Simulation summary

crystal; space group; case; functional; remark; result
FeAg3F7; Cmmm, No. 65; neutral Ag vacancy (V_Ag) (8-fold site), vs. pure elements, 33 atoms/cell; r²SCAN; not the ground state; E_form 1.05 eV
CoNi5; P4/mmm, No. 123; -; LDA; doubtful: it includes the strain energy of another functional's geometry; formation enthalpy 0.01 eV per atom